DFT results

revPBE+D3(BJ) gives ZnAu2O4 (I4_1/amd, No. 141) an average electron effective mass of 1.11 m_e.

PBE gives ordered W0.75Mo0.25O3 (Amm2, No. 38) (-2.4% uniaxial strain along [010]) (remark: doubtful) an average electron effective mass of 0.24 m_e.